Calculated properties

[r2SCAN+U] triclinic Ni2InAlO5 in P-1: computed least direct gap = 2.47 eV
[r2SCAN] orthorhombic La2FeGe4 in Amm2: density = 6.62 g/cm³, energy above competing phases = 40 meV/atom, cohesive energy = 4.63 eV/atom, states at Fermi level = 0.45 per eV per atom
[r2SCAN] monoclinic Na2CuNiF6 in P21/c: volume = 11.3 Å³/atom
[r2SCAN+rVV10] IF3 in Pnma: net magnetic moment = 0.00 μB/atom
[r2SCAN] FeInO3 in R3m: largest atomic moment = 3.68 μB, magnetisation = 0.00 T, lead of parallel spins over the best other order = -283 meV per magnetic atom
[the learned potential PET-MAD, at its own relaxed structure and not DFT's] orthorhombic GaO in Pbca: volume in a learned potential, at its own relaxed structure = 14.31 Å³ per atom, formation energy in a learned potential, at its own relaxed structures = -1.745 eV per atom, energy above rivals in a learned potential, at its own relaxed structures = -2 meV per atom
[r2SCAN] monoclinic TcN2 in P21/c: density = 7.86 g/cm³, energy above competing phases = 205 meV/atom, cohesive energy = 5.18 eV/atom, states at Fermi level = 0.10 per eV per atom
[r2SCAN+rVV10] monoclinic BaNiTe3 in P21/m: volume = 31.0 Å³/atom